{"formula": "Si: silicon with 1 O and 1 H added, and 1 Si removed, in charge state −1, structure 4f18a9", "xc": "DFT (r2SCAN)", "energy from the start [eV]": -1.47}